PET-MAD-S 1.6 (machine-learned potential) gives MgCdHgZnTe4 (space group Pm) an incompressibility of 40 GPa.
PET-OMat-S (machine-learned potential) gives Mg5Ag3 (space group Cmmm) an incompressibility of 52 GPa.
PET-OMat-S (machine-learned potential) predicts that Sc2AlGa (space group Fm-3m) has an incompressibility of 76 GPa.
GGA-PBEsol predicts that Na2SrPbCl6 (space group R3) has an incompressibility of 22 GPa.
PET-OMat-S (machine-learned potential) gives CuAgSiSe3 (space group P21) an incompressibility of 55 GPa.
GGA-PBEsol predicts that RaSnCl3F3 (space group P1) has an incompressibility of 18 GPa.
GGA-PBEsol gives CsLiS (space group R-3m) an incompressibility of 6 GPa.
GGA-PBEsol predicts that NbZn2Si (space group P4/mmm) has an incompressibility of 146 GPa.
HSE predicts that Nb2MoAl9 (space group Fmmm) has an incompressibility of 142 GPa.
PET-OMat-S (machine-learned potential) gives Zn2Hg2SeTe3 (space group Pmm2) an incompressibility of 39 GPa.
PET-MAD-S 1.6 (machine-learned potential) predicts that MgRhGa (space group P-62m) has an incompressibility of 109 GPa.
GGA-PBEsol predicts that Sb2S5 (space group Fdd2) has an incompressibility of 6 GPa.
HSE gives TiW4 (space group R-3m) an incompressibility of 279 GPa.
HSE06+D3(BJ) predicts that Cd4BrCl7 (space group Pm) has an incompressibility of 24 GPa.
GGA-PBEsol gives LuWN3 (space group Pm) an incompressibility of 146 GPa.
GGA-PBEsol gives HfIr2Cu (space group I4/mmm) an incompressibility of 241 GPa.
HSE06+D3(BJ) gives ZrTiSnS6 (space group P3m1) an incompressibility of 46 GPa.
GGA-PBEsol gives ScPt2Sn (space group P63/mmc) an incompressibility of 161 GPa.
r²SCAN gives Zn6S2Te3Se (space group Cm) an incompressibility of 59 GPa.
MACE-MPA-0 (machine-learned potential) predicts that In3AlSb3As (space group Pmm2) has an incompressibility of 44 GPa.
PET-OMAD-S (machine-learned potential) predicts that MgRhPdGa (space group F-43m) has an incompressibility of 145 GPa.
HSE gives LuScV2O8 (space group I-4) an incompressibility of 166 GPa.
MACE-MPA-0 (machine-learned potential) predicts that NbPt2 (space group I4/mmm) has an incompressibility of 244 GPa.
PET-MAD-S 1.6 (machine-learned potential) gives CuIn3P2Te2 (space group P-4m2) an incompressibility of 56 GPa.